Simulation summary

* SrCuZnAs2 (I-4m2): PET-MAD-S 1.6 (machine-learned potential) incompressibility 60 GPa
* V2Co3Ni3 (Pmmm): PET-OMat-S (machine-learned potential) incompressibility 215 GPa
* Ti5Ru6Al (Immm): MACE-MPA-0 (machine-learned potential) incompressibility 239 GPa
* Na3InCl6 (R3): PET-OMat-S (machine-learned potential) incompressibility 21 GPa
* Ti2Ni4AlGa (P4/mmm): PBEsol incompressibility 175 GPa
* Co5RuAl6 (Cmmm), fixed Rh5RuAl6 cell: PBEsol incompressibility 113 GPa
* Cd2GeSe4 (Aem2): MACE-MPA-0 (machine-learned potential) incompressibility 25 GPa
* Sc2Al3InN6 (P1): PET-OMAD-S (machine-learned potential) incompressibility 164 GPa
* WC (Fm-3m): r2SCAN incompressibility 383 GPa [measured: WC (P-6m2): bulk modulus 383 GPa (ceramic, hot-pressed, 2.8 wt% W2C, about 1% porosity)]
* W3TiC2Ge2 (P3m1): r2SCAN incompressibility 224 GPa
* La4PdPt3Si4 (P1), P1 order: PET-OMat-S (machine-learned potential) incompressibility 100 GPa
* LaZn2GaAl (Imm2): MACE-MPA-0 (machine-learned potential) incompressibility 71 GPa
* MoCo4Pt (F-43m): PBEsol incompressibility 257 GPa
* Ba2Bi2O7 (Imma): MACE-MPA-0 (machine-learned potential) incompressibility 80 GPa
* ZrScP4 (P6/mmm): HSE06 incompressibility 114 GPa
* CaCdOS (P63mc): PBEsol incompressibility 71 GPa